First-principles data

wurtzite CdS (space group P63mc); r²SCANh; low-frequency dielectric constant: 8.6 [expt.: static permittivity 9.53 (compressional-mode transducer orientation)]
rock-salt EuSe (space group Fm-3m); HSE06+D3; low-frequency dielectric constant: 12.7 [expt.: static permittivity 9.5 (cubic)]